Simulation summary

| compound | space group | functional | result |
|---|---|---|---|
| Rb2K3RuO6 | C2/m, no. 12 | r2SCAN meta-GGA | E_f -1.35 eV atom⁻¹ |
| BaPd | P63/mmc, no. 194 | r2SCAN meta-GGA | perceptual lightness L* 69; CIELAB a* 2; CIE b* 6; CIELAB chroma 7 |
| NdPdAs | P63/mmc | r2SCAN meta-GGA | real permittivity ε′ at 633 nm 7.3; ε2 at 633 nm 21 |
| Mg5Au3Sn | P63/mcm, no. 193 | r2SCAN meta-GGA | E_f -0.41 eV atom⁻¹ |